| Crystal | Case | Theory | Remark | Result |
|---|---|---|---|---|
| OH-terminated amorphous SiO$_2$ (4.1 OH nm⁻²) | reaction [C4H10O3P]* + Ru(tmm)(CO)3 → [C4H10O3P]Ru(tmm)(CO)2* + CO (Ru(tmm)(CO)3 = tricarbonyl(trimethylenemethane)ruthenium) at a full inhibitor layer of butylphosphonic acid (bound by BuPO3H2 + OH* → PC4H10O3* + H2O; 3.4 per nm²), less one molecule per cell,, 10 Pa gas pressure, 1.45 nm² cell | transition-state theory on rev-vdW-DF2//r²SCAN+rVV10 | not checked against measurements; an unconfirmed saddle; one patch of a glass that a learned potential made; the slab has a lower form; with estimated vibrations | Arrhenius activation energy of the surface reaction starting from the adsorbed state at 250 °C 1.63 eV; base-10 logarithm of the unimolecular rate constant from the adsorbed state in s⁻¹ at 250 °C -3.8; common logarithm of the rate coefficient for the reverse process (per second) at 250 °C 8.8; log10 of the reaction probability at 250 °C -16.6 |
| fourth transition state in the aqueous cleavage of the Si-O bond of Si(OH)3-OGe(OH)3 (a cluster model of SiGe's oxide) by water (helped by H3PO4) | 3 further explicit waters, etchant at 1 mol/L, associative path; at this point: Si-O breaks | ωB97M-V/SMD//B3LYP-D4 | - | Wiberg index of the scissile Si–O bond to the leaving group 0.22; IAO atomic charge at the Si centre 1.89 e; leaving-oxygen IAO charge -0.82 e |